DFT results

According to r2SCAN+rVV10, C11H16ClNO2 (P-1) has a calculated a$_V$ (lowest direct gap) of -1.54 eV and a modulus of hydrostatic compression of 14.8 GPa.
According to r2SCAN, AcMgH$_5$ (No. 63) has a calculated a$_V$ (lowest direct gap) of 0.77 eV and a modulus of hydrostatic compression of 63.8 GPa.
According to r2SCAN, Hf$_2$FePdBi$_2$ (No. 122) has a calculated a$_V$ (lowest direct gap) of -8.75 eV and a modulus of hydrostatic compression of 128 GPa.
According to r2SCAN, PZO (PbZrO$_3$) (No. 14) has a calculated a$_V$ (lowest direct gap) of -0.78 eV and a modulus of hydrostatic compression of 90.3 GPa. In experiments on PbZrO3 (orthorhombic (I), Pbam), the bulk modulus is 154 GPa (K0' fixed at 4, Birch-Murnaghan fit, X-ray diffraction).
According to r2SCAN, BaY$_2$Si$_2$S$_8$ (No. 9) has a calculated a$_V$ (lowest direct gap) of -0.10 eV and a modulus of hydrostatic compression of 43.7 GPa.
At the r2SCAN level, BaAg(SO$_4$)$_2$ (No. 2) shows a calculated a$_V$ (lowest direct gap) of 0.49 eV, a relative change in magnetic moment per unit volumetric strain, (dM/M)/(dV/V) of -0.03 and a modulus of hydrostatic compression of 48.1 GPa.
According to r2SCAN+rVV10, BaSr$_2$In$_2$As$_4$ (No. 12) has a calculated a$_V$ (lowest direct gap) of 1.83 eV and a modulus of hydrostatic compression of 40.4 GPa.
According to r2SCAN, Li$_2$B$_2$S$_5$ (No. 63) has a calculated a$_V$ (lowest direct gap) of -0.93 eV and a modulus of hydrostatic compression of 19.5 GPa.